Calculated properties

Compound, System, Method, Remark, Result
GeO₂/Ge(001) stack (structure 2), O atom (bonded to 2 Ge at 1.75 to 1.76 Å with an angle of 121°; 2.1 Å from the defect's centre; 0.7 Å into the amorphous GeO2 from the interface) at a Ge dangling bond (backed by two O and one Ge) with added F (charge 0; 1.7 Å into the amorphous GeO2 from the interface) in a stack, HSE06 ΔSCF, atoms' shifts narrowly missed their lab check; one small model of the interface, "O 1s BE shift (reference: mean peak position inside the amorphous GeO₂, defect absent) -0.91 eV"
amorphous In-Ga-Zn-O (In:Ga:Zn = 3:2:1), "O atom (neighbours Ga at 1.81 Å (which has 4 O), Ga at 1.88 Å (5 O), In at 2.10 Å (6 O); 3.44 Å from the defect) at an O vacancy (charge 0; the missing O was bonded to 3 In and 1 Ga; nearest metals In at 1.9 Å, In at 2.1 Å, In at 2.4 Å, Ga at 2.4 Å and Ga at 3.7 Å)", LAK ΔSCF on r2SCAN geometries, not checked against measurements; a learned potential made the glass; it may ionize in a larger cell, O 1s BE shift vs. mean O BE of the defect-free film -0.84 eV
amorphous HfO2 between TiN(111) electrodes with 5.2 more O per nm², O atom (bonded to 2 Hf at 2.19 to 2.29 Å and 3 Ti at 2.21 to 2.38 Å; 1.4 Å outside the electrode's outer plane) in a stack, r2SCAN ΔSCF, "atoms' shifts narrowly missed their lab check; one small model of the interface; the stack has a lower, rebuilt form; the shift's zero is unsure by a few tenths of an eV", O 1s peak shift toward higher binding energy from the average position in a-HfO₂ at 3 to 5.5 Å from the metal surface -0.18 eV
a-In-Zn-O (cation ratio In:Zn = 1:1), "O atom (neighbours Zn at 1.97 Å (which has 4 O), In at 2.07 Å (6 O), Zn at 2.08 Å (4 O), In at 2.31 Å (6 O)), quenched sample no. 5, free of defects", r2SCAN ΔSCF, not checked against measurements; a learned potential made the glass, O 1s BE shift vs. mean O BE of the defect-free film -0.03 eV
Si(001)/SiO₂/Hf₀.₅Zr₀.₅O₂ stack, O atom (bonded to 2 Si at 1.63 Å with an angle of 167°; 4.5 Å from the defect's centre; 0.1 Å into the Si from the Si/SiO2 interface at the channel's lower face) at an O vacancy (charge 0; 1.7 Å into the amorphous SiO2 from the SiO2/Hf0.5Zr0.5O2 interface nearest the channel's lower face) in a stack, r2SCAN ΔSCF on HSE06 geometries, atoms' shifts narrowly missed their lab check; one small model of the interface; includes this model's interface dipole, O 1s core-level shift relative to the mean binding energy inside the defect-free amorphous SiO₂ on the channel's upper face -1.00 eV
a-In-Ga-O (cation ratio In:Ga = 2:1), O atom (of those within 4 Å) whose 1s level changes most at an O vacancy holding one H (charge +1), LAK ΔSCF on r2SCAN geometries, "not checked against measurements; a learned potential made the glass; without the cell's charged background, about 0.2 eV higher per unit of positive charge; some sites aren't minima in HSE06; some sites include a lasting rearrangement of the glass", "site-averaged O 1s CLS (24 sites, site BE minus mean O BE in the defect-free film) 0.15 eV; ΔBE(O 1s) relative to the O mean in the defect-free film (min of 24 sites) -0.59 eV; O 1s binding energy minus its mean over O atoms in the defect-free film, highest of 24 sites 0.69 eV; site-averaged oxygen 1s core-electron binding energy shift (ΔCEBE) for the 5 sites bonded to 2 indium and 1 gallium atoms, relative to the oxygen mean in the defect-free film -0.07 eV; site-averaged oxygen 1s core-electron binding energy shift (ΔCEBE) for the 3 sites bonded to 2 indium and 2 gallium atoms, relative to the oxygen mean in the defect-free film 0.37 eV; site-averaged oxygen 1s core-electron binding energy shift (ΔCEBE) for the 8 sites bonded to 3 indium and 1 gallium atoms, relative to the oxygen mean in the defect-free film 0.34 eV"
amorphous Ga-Zn oxide (Ga:Zn = 1:5), "O atom (neighbours Ga at 1.91 Å (which has 4 O), Zn at 1.96 Å (4 O), Zn at 1.98 Å (3 O), Zn at 1.98 Å (3 O); 2.64 Å from the defect) at an O vacancy holding one H (charge +1; as H on metal; the missing O was bonded to 5 Zn; nearest metals Zn at 2.1 Å, Zn at 2.1 Å, Zn at 2.4 Å, Zn at 2.4 Å and Zn at 2.8 Å)", r2SCAN ΔSCF, "not checked against measurements; a learned potential made the glass; without the cell's charged background, about 0.2 eV higher per unit of positive charge", O 1s BE shift vs. mean O BE of the defect-free film 0.75 eV
Si(001)/SiO₂/HfO₂ stack, O atom (bonded to 2 Si at 1.60 to 1.75 Å with an angle of 160°; 3.3 Å from the defect's centre; 0.1 Å into the Si from the Si/SiO2 interface at the channel's upper face) at interstitial H (charge -1; 0.9 Å into the Si from the Si/SiO2 interface at the channel's upper face) in a stack, HSE06 ΔSCF, atoms' shifts narrowly missed their lab check; one small model of the interface, O 1s core-level shift (CLS) referenced to the same atom in the defect-free cell -1.45 eV
underdense amorphous InGaZnO₄ of density 5.53 g/cm³, O atom (of those within 4 Å) whose 1s level changes most at interstitial H (charge -1), HSE06 ΔSCF on r2SCAN geometries, "not checked against measurements; a learned potential made the glass; without the cell's charged background, about 0.2 eV higher per unit of positive charge; some sites include a lasting rearrangement of the glass; most sites probably have a lower form", "site-averaged O 1s CLS (32 sites, site BE minus mean O BE in the defect-free film) -0.44 eV; ΔBE(O 1s) relative to the O mean in the defect-free film (min of 32 sites) -1.09 eV; O 1s binding energy minus its mean over O atoms in the defect-free film, highest of 32 sites 0.16 eV"
amorphous In-Ga oxide (In:Ga = 1:2), O atom (of those within 4 Å) whose 1s level changes most at interstitial H (charge -1), r2SCAN ΔSCF, "not checked against measurements; a learned potential made the glass; without the cell's charged background, about 0.2 eV higher per unit of positive charge; some sites include a lasting rearrangement of the glass; most sites probably have a lower form", "site-averaged oxygen 1s core-electron binding energy shift (ΔCEBE) for the 13 sites bonded to 1 indium and 2 gallium atoms, relative to the oxygen mean in the defect-free film -0.29 eV"
amorphous SiO₂ film on a monolayer of MoS₂, O atom (bonded to 1 H at 1.38 Å and 1 Si at 1.55 Å with an angle of 134°; 0.0 Å from the defect's centre; 1.5 Å into the amorphous SiO2 from the interface) at an O dangling bond (backed by one Si) (charge -1; 1.5 Å into the amorphous SiO2 from the interface) in a stack, r2SCAN ΔSCF on HSE06+D3(BJ) geometries, atoms' shifts narrowly missed their lab check; one small model of the interface, O 1s core-level shift (CLS) referenced to the same atom in the defect-free cell -4.68 eV
amorphous Al₂O₃ film on amorphous InGaZnO₄, "O atom (bonded to 1 Fe at 1.81 Å, 1 Al at 1.88 Å and 1 Ga at 2.08 Å; bonded to the added Fe; 0.7 Å into the amorphous InGaZnO4 from the interface) at Fe on Ga's site with added H (charge +1; spin moment 5 μB; 1.6 Å into the amorphous InGaZnO4 from the interface) in a stack", r2SCAN ΔSCF on HSE06 geometries, atoms' shifts narrowly missed their lab check; one small model of the interface; the mean of any spin-split line, "O 1s BE shift (reference: mean peak position inside the amorphous InGaZnO₄, defect absent) -0.19 eV"